{"compound": "silicon substituting for copper at the metastable Σ5 (310)[001] symmetric tilt GB in θ-CuAl2", "system": "substituting on the most open Cu site, one solute atom per 0.91 nm²", "method": "DFT-r2SCAN", "remark": "not checked against measurements", "segregation energy from a substitutional site in bulk CuAl2 (negative if bound) [eV]": -0.12}
{"compound": "Cu substituting for Al at the coincidence interface of Al-terminated θ-CuAl2(001) with Ti(0001)", "system": "one antisite atom per 1.08 nm², matched at 3:15 surface cells, rotated by 15°, Ti strained by 0.1% and -3.6%", "method": "DFT-r2SCAN", "remark": "not checked against measurements; an idealized interface, with no sites tried inside the Ti; the partner has distorted; may not be fully relaxed; the host has moments that may be an artifact; the interface was relaxed in a higher electronic state", "segregation energy from a substitutional site in bulk CuAl2 (negative if bound) (most stable site) [eV]": -0.43}
{"compound": "Cu substituting for Al at the metastable form of the coincidence interface of Al-terminated θ-CuAl2(001) with Ta-terminated WC-type TaN(0001)", "system": "substituting on the most compressed Al site, one antisite atom per 1.08 nm², matched at 3:15 surface cells, rotated by 15°, TaN strained by 0.1% and -3.7%", "method": "DFT-r2SCAN", "remark": "not checked against measurements; an idealized interface, with no sites tried inside the TaN; the clean interface may be only metastable", "segregation energy from a substitutional site in bulk CuAl2 (negative if bound) [eV]": 0.00}
{"compound": "Cl substituting for Cu at the coincidence interface of Al-terminated θ-CuAl2(001) with O-terminated α-quartz SiO2(0001)", "system": "substituting for Cu 0.8 Å from the interface plane, one solute atom per 1.08 nm², matched at 3:5 surface cells, rotated by 15°, SiO2 strained by 3.5% and -0.4%", "method": "DFT-r2SCAN", "remark": "not checked against measurements; an idealized interface, with no sites tried inside the SiO2; the partner has distorted; a lower structure may exist; the solute relaxes over 1 Å off that site", "segregation energy from a substitutional site in bulk CuAl2 (negative if bound) [eV]": -2.82}
{"compound": "S substituting for Al at the coincidence interface of Al-terminated θ-CuAl2(001) with TiN(001)", "system": "one solute atom per 0.72 nm², matched at 1:4 surface cells, rotated by 0°, TiN strained by 0.3% and 0.3%", "method": "RPBE", "remark": "not checked against measurements; an idealized interface, with no sites tried inside the TiN; the solute relaxes over 1 Å off that site", "segregation energy from a substitutional site in bulk CuAl2 (negative if bound) (most stable site) [eV]": -0.34}